First-principles data

Q: What does BEEF-vdW on rescaled rev-vdW-DF2 geometries give for an adsorbed F atom on Al3Sc(111) with mixed Al–Sc termination (1.1 F atoms/nm², most stable site) (remark: the same calculation in rev-vdW-DF2 missed its lab check on pure metals)?
A: The adsorption energy (F taken from gaseous HF minus ½ H2, negative if exothermic) is -1.78 eV.

Q: What does rev-vdW-DF2 give for monomeric trimethylaluminum on bare Cu(111) (coverage 1.14 per nm², intact) (remark: the same calculation in r2SCAN+rVV10 missed its lab check)?
A: The ΔE_ads relative to ½ Al2(CH3)6(g) is -0.34 eV.

Task: estimate the r²SCAN+rVV10 result for AlMe2Cl adsorbed on bare α-Al2O3(0001) (coverage 0.73 per nm², intact) (remark: not checked against measurements).
Answer: E(adsorbate/surface) − E(surface) − ½E([AlMe2Cl]2) -3.74 eV

Q: What does ωB97M-V//r²SCAN+rVV10 give for AlCl3 adsorbed on α-quartz SiO2(0001) with 9.7 geminal silanols per nm² (coverage 0.70 per nm², intact) (remark: the same calculation in r2SCAN+rVV10 missed its lab check)?
A: The adsorption energy per half Al2Cl6 molecule consumed, free Al2Cl6 as reference is -0.95 eV.

Task: estimate the HSE06-D3(BJ) on r²SCAN+rVV10 geometries result for one N2 molecule on free-standing monolayer 1H-MoS2 with one S vacancy in the upper face (remark: r2SCAN+rVV10 missed its lab check on the few such cases measured).
Answer: adsorption energy (in its physisorption well on the upper side, negative if bound) -0.206 eV

Task: estimate the r²SCAN+rVV10 result for AlMe3 adsorbed on Ru(0001), with a quarter layer of O in hcp hollows (2×2) (coverage 0.99 per nm², intact) (remark: not checked against measurements; partly dissociated, with a bond stretched by over 18%; at best metastable, as a reacted form is lower in r2SCAN+rVV10).
Answer: ΔE_ads relative to ½ Al2(CH3)6(g) -1.27 eV

Q: What does r²SCAN+rVV10 on rescaled rev-vdW-DF2 geometries give for atomic O on the Ru/Si-terminated CsCl-type RuSi(110) surface (1.4 O atoms/nm², most stable site) (remark: the same calculation in rev-vdW-DF2 missed its lab check on pure metals)?
A: The binding energy of O on the surface with respect to gaseous H2O − H2 (negative when exothermic) is -0.27 eV.

Task: estimate the r²SCAN+rVV10 result for AlMe3 adsorbed on the bare (110) surface of GaAs (coverage 0.74 per nm², intact) (remark: this method missed its lab check).
Answer: ΔE_ads relative to ½ Al2(CH3)6(g) -0.68 eV